DFT results

formula	case	method	remark	average interatomic distance in the bonds that stretch [angstrom]	interatomic force constant along the bond axis, from the Cartesian Hessian [eV/Å²]	relative contribution of the named vibration to the band [%]
hydroxylated α-cristobalite SiO2(101) (single silanols, 4.9 OH/nm²)	band of the Hf-O stretch of O bonded to Hf and In (mixed with the bend of OH bonded to Si; one mode per cell) at the reacting site after the step In-O-H* + HfCl4 → In-O-HfCl3* + HCl (earlier: InMe3 binds at O-H and loses Me as CH4, then H2O replaces the grafted group's Me with OH, releasing CH4 (twice)), 1.6 nm² cell	r²SCAN+rVV10	the product may have lower forms	1.860	29.8	33